Calculated properties

## BaCrS3 [#194], Ba-site Yb (Yb_Ba), 25% Yb substitution
optB86b-vdW+SOC results
remark: 4f moments left out
density of states within about 0.4 eV of the Fermi level: 0.538 states/eV per atom
net spin moment of the cell: 7.922 μB
largest spin moment on one atom: 1.915 μB
largest orbital moment on one atom, in size: 0.031 μB